Within r²SCAN, Ba2TaN3 [Cmcm] is found to have a 44 component of the elastic stiffness tensor in Voigt notation of 46.1 GPa, a 55 component of the elastic stiffness tensor in Voigt notation of 22.0 GPa and a 66 component of the elastic stiffness tensor in Voigt notation of 15.8 GPa.